Task: estimate the r2SCAN meta-GGA result for an O atom (bonded to 1 In and 2 Ga; 2.82 Å from the defect) at interstitial H (charge +1; as a hydroxyl; nearest metals Ga at 2.3 Å, Zn at 2.6 Å, Zn at 2.7 Å, Ga at 2.9 Å and In at 3.1 Å) in InGaZnO4 in a low-density amorphous state at 5.53 g/cm³ (remark: not checked against measurements; a learned potential made the glass; without the cell's charged background, about 0.2 eV higher per unit of positive charge; with the core hole its sign may differ).
Answer: initial-state O 1s core-level binding energy shift relative to the O average in the defect-free film 0.24 eV and initial-state O 1s core-level binding energy shift relative to the same atom in the defect-free structure 0.24 eV